First-principles data

formula, symmetry, case, method, remark, result
"free-standing Hf0.5Zr0.5O2 slab (parent phase: polar orthorhombic Pca21, orientation: (010), cation layers: 3)", -, "polar axis c, Hf and Zr in alternate planes, bare", LDA on r2SCAN+rVV10 geometries, not checked against measurements; it may have no barrier to the lower form; only metastable, E_surf (mean of both faces) 2.40 J/m²; energy with respect to the bulk monoclinic (P21/c) phase 1371.7 meV per cation; magnitude of the vacuum-level step across the film 0.18 eV
unsupported (001) thin film of I41/amd anatase TiO2 with a thickness of 6 metal-atom layers, -, "in-plane lattice relaxed, with areas as cut, bare", r2SCAN on r2SCAN+rVV10 geometries, not checked against measurements, E_surf (mean of both faces) 0.94 J/m²; magnitude of the vacuum-level step across the film 0.00 eV
freestanding (001)-oriented monoclinic HfO2 (P21/c) thin film with a thickness of 4 cation layers, -, with 2 H2O taken up on each face per 26 Å² cell, HSE06 on r2SCAN+rVV10 geometries, the same calculation in r2SCAN+rVV10 missed its lab check, "E_surf (mean of both faces, relative to the crystal and free H2O at 0 K) 0.03 J/m²; adsorption energy per H2O relative to the bare film (negative if favorable) -1.279 eV"
orthorhombic TiSi, No. 62, "(210) slab, outer planes as cut: Si2/Ti2/Ti2/Si2 at depths of 0.0/0.1/0.6/0.8 Å, axes: 6.5 × 3.6 × 5.0 Å", RPBE//rev-vdW-DF2, not checked against measurements, E_surf 1.35 J/m²
freestanding (010)-oriented monoclinic ZrO2 (P21/c) thin film with a thickness of 6 cation layers, -, with 1 H2O taken up on each face per 27 Å² cell, LDA on r2SCAN+rVV10 geometries, the same calculation in r2SCAN+rVV10 missed its lab check, "E_surf (mean of both faces, relative to the crystal and free H2O at 0 K) 0.56 J/m²; adsorption energy per H2O relative to the bare film (negative if favorable) -1.714 eV"
"freestanding corundum-type Al2O3 (α phase, R-3c) nanosheet with (01-12) faces and a thickness of 8 cation layers", -, "indexed on a 4.8 × 4.8 × 13.0 Å cell, at -2% biaxial strain, bare", LDA on r2SCAN+rVV10 geometries, not checked against measurements, "E_surf (mean of both faces, relative to the equally strained crystal) 2.08 J/m²; energy relative to the bulk α (corundum, R-3c) phase without strain 398.7 meV per cation; energy of the equally strained crystal that it was cut from relative to the bulk α (corundum, R-3c) phase without strain 19.4 meV per cation; magnitude of the vacuum-level step across the film 0.00 eV"
hexagonal Ru, No. 194, "(30-31) slab, unreconstructed, terrace ending in a close pair of planes, vicinal to (10-10), second lowest-energy edge termination in PBEsol, whose least coordinated atom is Ru with 6 neighbours", PBEsol, not checked against measurements, E_surf 3.70 J/m²
CuAl, C2/m, "(201) surface, outer planes as cut: Al/Al/AlCu/Cu3 at depths of 0.0/0.7/0.8/1.5 Å, axes: 12.1 × 4.1 × 6.9 Å", RPBE//rev-vdW-DF2, not checked against measurements, E_surf (at mid-range chemical potentials) 1.23 J/m²
"a free-standing (01-12) film of 4 cation layers cut from α (corundum, R-3c) Ga2O3", -, "indexed on a 5.0 × 5.0 × 13.4 Å cell, bare", LDA on r2SCAN+rVV10 geometries, not checked against measurements, E_surf (mean of both faces) 1.56 J/m²; energy relative to the bulk β (C2/m) phase 641.1 meV per cation; energy of the crystal that it was cut from relative to the bulk β (C2/m) phase -6.1 meV per cation; magnitude of the vacuum-level step across the film 0.00 eV
unsupported (100) nanosheet of 8 cation layers taken from cubic rock-salt MgO (Fm-3m), -, "in-plane lattice relaxed, with areas as cut, bare", LDA on r2SCAN+rVV10 geometries, not checked against measurements, E_surf (mean of both faces) 1.12 J/m²; energy relative to the bulk rock salt (Fm-3m) phase 152.8 meV per cation; magnitude of the vacuum-level step across the film 0.00 eV
Pt2Si, I4/mmm, "(301) surface, outer planes as cut: Pt/Pt/Si/Pt at depths of 0.0/0.6/1.0/1.3 Å, axes: 4.0 × 4.0 × 6.0 Å", rev-vdW-DF2, not checked against measurements, E_surf (at mid-range chemical potentials) 2.14 J/m²; E_surf (Si-poor limit) 1.98 J/m²; E_surf (Si-rich limit) 2.30 J/m²
free-standing wurtzite (P6_3mc) ZnO(10-10) slab with 3 cation layers, -, bare, LDA on r2SCAN+rVV10 geometries, not checked against measurements, E_surf (mean of both faces) 1.12 J/m²; ΔE vs. bulk WZ (P63mc) 390.7 meV per cation; magnitude of the vacuum-level step across the film 0.01 eV
a free-standing (10-10) film of 6 cation layers cut from wurtzite (P63mc) AlN, -, "2×1 cell, with 2 NH3 taken up on each face per 31 Å² cell", r2SCAN+rVV10, not checked against measurements, "E_surf (mean of both faces, relative to the crystal and free NH3 at 0 K) 0.06 J/m²; formation energy from bulk wurtzite (P63mc) and free NH3 molecules at 0 K 9.6 meV per cation; adsorption energy per NH3 relative to the bare film (negative if favorable) -2.485 eV"